Ba6Sr2MgCa3 [Imm2, #44]
functional: HSE06 hybrid DFT
energy of mixing from Ba2SrCa and Ba2MgCa in the F-43m structure: 15.16 meV/atom